First-principles data

Crystal & Symmetry & Theory & Remark & Result \\
\hline
LiCuO2 & I41/amd & HSE06 hybrid DFT & - & largest atomic moment 1.01 μB; magnetisation 0.00 T \\
triclinic MgCrP$_2$O$_7$ & P$\bar{1}$ & r²SCAN+U & the magnetic order is undecided & largest atomic moment 3.11 μB; magnetisation 0.38 T; lead of parallel spins over the best other order -1 meV per magnetic atom \\
trigonal NiAu$_3$O$_6$ (nickel gold oxide) & P3$_1$21 & r²SCAN+U & - & largest atomic moment 1.01 μB; magnetisation 0.07 T; lead of parallel spins over the best other order 3 meV per magnetic atom \\
LaAgRu4O12 & C2/m & r2SCAN meta-GGA & - & largest atomic moment 1.34 μB; magnetisation 0.00 T; lead of parallel spins over the best other order -171 meV per magnetic atom \\
orthorhombic ZnCoO$_2$ (zinc cobalt oxide) & Pmc2$_1$ & r²SCAN+U & - & largest atomic moment 2.47 μB; magnetisation 0.00 T; lead of parallel spins over the best other order -29.4 meV per magnetic atom \\
cubic Zr$_2$W$_2$O$_7$ (zirconium tungsten oxide) & Fd$\bar{3}$m & r²SCAN+U & - & largest atomic moment 1.43 μB; magnetisation 0.00 T; lead of parallel spins over the best other order -194 meV per magnetic atom \\
hexagonal lanthanum monotelluride (LaTe) & P$\bar{6}$m2 & DFT (PBEsol) & - & largest atomic moment 0.19 μB; magnetisation 0.09 T; size of the spin polarisation at Fermi level 36 %; lead of parallel spins over the best other order 6 meV per magnetic atom \\
monoclinic Nb$_2$Cr$_2$C$_3$ (niobium chromium carbide) & C2/m & r2SCAN meta-GGA & - & largest atomic moment 1.20 μB; magnetisation 0.00 T; size of the spin polarisation at Fermi level 0.00 %; lead of parallel spins over the best other order -45 meV per magnetic atom \\
tetragonal intermetallic ZrV$_2$ & I4$_1$/amd & r2SCAN meta-GGA & the magnetic order is undecided & largest atomic moment 1.26 μB; magnetisation 0.00 T; size of the spin polarisation at Fermi level 0.00 %; lead of parallel spins over the best other order -35 meV per magnetic atom \\
trigonal Fe$_9$Ga$_2$Ge$_3$Te$_8$ & P3m1 & r2SCAN meta-GGA & the magnetic order is undecided & largest atomic moment 3.34 μB; magnetisation 0.35 T; size of the spin polarisation at Fermi level 0.00 %; lead of parallel spins over the best other order 0.0 meV per magnetic atom \\
trigonal Ni$_2$MnS$_3$ (nickel manganese sulfide) & P$\bar{3}$m1 & r2SCAN meta-GGA & - & largest atomic moment 4.17 μB; magnetisation 0.00 T; lead of parallel spins over the best other order -275 meV per magnetic atom \\
monoclinic Li$_2$NiFeO$_4$ (lithium nickel iron oxide) & P2/m & r²SCAN+U & the magnetic order is undecided & largest atomic moment 3.94 μB; magnetisation 0.99 T; size of the spin polarisation at Fermi level 100 %; lead of parallel spins over the best other order 3 meV per magnetic atom \\